DFT results

compound  symmetry  system  functional  density of states within about 0.4 eV of the Fermi level [states/eV per atom]
TiNb2WAl12  Cmm2  neutral tungsten-on-niobium antisite (W_Nb) (site 2 of 2), 48 atoms per supercell  HSE06  0.134